Calculated properties

TlBr3 (thallic bromide) in No. 12
functional: HSE06 hybrid DFT
computed layer band gap: 2.88 eV

CrICl2 in No. 12
functional: r2SCAN+U+rVV10
computed layer band gap: 2.00 eV
computed layer least direct gap within one spin: 2.01 eV
computed layer band gap with spin-orbit coupling: 1.93 eV

C7H4O3Pb in No. 14
functional: HSE06 hybrid DFT
computed layer band gap: 3.85 eV

In3(BF4)F2 in No. 63
functional: HSE06 hybrid DFT
computed layer band gap: 2.56 eV

Bi2MgF12 in No. 2
functional: r2SCAN+rVV10
computed layer band gap: 3.51 eV
computed layer least direct gap: 3.51 eV
computed layer band gap with spin-orbit coupling: 3.55 eV

C5H7AgO2 in No. 14
functional: HSE06 hybrid DFT
computed layer band gap: 3.94 eV

GeP in C2/m
functional: HSE06 hybrid DFT
computed layer band gap: 2.42 eV

Bi2GeTe4 in No. 166
functional: HSE06 hybrid DFT
computed layer band gap: 1.42 eV

PbIn2Br2Cl2 in No. 12
functional: HSE06 hybrid DFT
computed layer band gap: 3.24 eV

AlTe (aluminium monotelluride) in No. 42
functional: HSE06 hybrid DFT
computed layer band gap: 2.46 eV

ordered Mg0.75Hg0.25Br2 in No. 166
functional: HSE06 hybrid DFT
computed layer band gap: 3.25 eV

GaTe (gallium monotelluride) in No. 12
functional: HSE06 hybrid DFT
computed layer band gap: 2.23 eV